Computed values

Compound  Space group  Method  Remark  Result
C₂₀H₁₂FeN₈Pt  P-1, No. 2  r2SCAN+rVV10  -  E_hull 250 meV/atom; cohesive energy 5.43 eV per atom; crystallographic density D_x 2.25 g/cm^3; ΔE_f with SOC 0.083 eV per atom
RbPtH₂Cl₈  P-1, No. 2  r2SCAN+rVV10  -  site-projected magnetic moment of Pt 0.09 μ_B
UGa2  P6/mmm  r2SCAN  -  avg. Bader vol. (U) 23.7 Å3; avg. Bader vol. (Ga) 20.1 Å3
AgCrO₄  P2₁/c, No. 14  r2SCAN+rVV10  -  m_e* 1.90 m0
Sc₂ZrAs₂  P4/mbm, No. 127  r2SCAN  -  n(As 4p) per atom summed over filled states 3.9; normalized first moment of the occupied As 4p projected density of states about E_F -3.65 eV
Tl₂Ra₂Ca₂Cu₃O₁₀  Imm2, No. 44  r2SCAN  -  magnetic moment 0.00 Bohr magnetons per atom
Ti₂TaZnC  P4/mmm, No. 123  r2SCAN  -  Fermi-level DOS projected onto Ti 3d orbitals (per eV per Ti atom) 1.13; Fermi-level DOS projected onto Ta 5d orbitals (per eV per Ta atom) 0.89; Fermi-level DOS projected onto Zn 3d orbitals (per eV per Zn atom) 0.020; Fermi-level DOS projected onto C 2p orbitals (per eV per C atom) 0.040
Y2MgSn  P4/mmm  r2SCAN  -  calculated SOC-corrected band gap 0.00 eV
Ag₂GaAlTe₄  I-4, No. 82  r2SCAN+rVV10  -  m_e* 0.13 m0
LiBaAlAs₂  C2/m, No. 12  r2SCAN+SOC  -  valence-band spin splitting 0.00 meV; valence-band spin-splitting coefficient α 0.00 eV Å; energy separation of the spin-split conduction bands 0.00 meV; spin-splitting coefficient α_CB 0.00 eV Å
BaMgO₂  Cmcm, No. 63  r2SCAN  -  heat of formation -2.79 eV per atom
HoCrO₄Br  C2/m, No. 12  r2SCAN  4f levels left out  E_hull 7 meV/atom; crystallographic density D_x 5.26 g/cm^3
V₅WSi₂  P-4m2, No. 115  r2SCAN  -  D(E_F) 1.13 per eV per atom
LiCr(PO₄)(OH)  P-1, No. 2  r2SCAN+U  -  magnetic moment 0.33 Bohr magnetons per atom
tin(IV) fluoride  I4/mmm, No. 139  GW (G0W0 from r2SCAN)  -  calculated minimum direct band gap 7.91 eV; QP weight at the VBM 0.78; Z(CBM) 0.86; calculated SOC-corrected band gap 7.73 eV; calculated SOC-corrected minimum direct gap 7.90 eV
LiBa₂AlO₄  P2₁/m, No. 11  r2SCAN+SOC  -  valence-band spin splitting 0.00 meV; valence-band spin-splitting coefficient α 0.00 eV Å; energy separation of the spin-split conduction bands 0.00 meV; spin-splitting coefficient α_CB 0.00 eV Å